Computed values

formula, system, method, remark, C_Q(¹⁷O) [MHz]
a-InGaZnO₄ (cooling rate 270 K/ps), "O atom (bonded to 3 Ga; 2.78 Å from the defect) at an O vacancy holding one H (charge +1; as H on metal; the missing O was bonded to 1 In, 1 Ga and 2 Zn; nearest metals Ga at 1.9 Å, In at 2.2 Å, Zn at 2.3 Å, Zn at 2.5 Å and Zn at 3.6 Å)", LAK on r²SCAN geometries, such values missed their lab check; a learned potential made the glass; includes a lasting rearrangement of the glass, 4.67